Calculated properties

compound & symmetry & theory & remark & formation energy referenced to the Pmm2 phases of Cu3Ag3Sn2 and Ag3Pd3Sn2 [meV atom⁻¹] \\
\hline
Cu2Ag3PdSn2 & Pm & HSE06 & doubtful: it includes the strain energy of another functional's geometry & -14.57 \\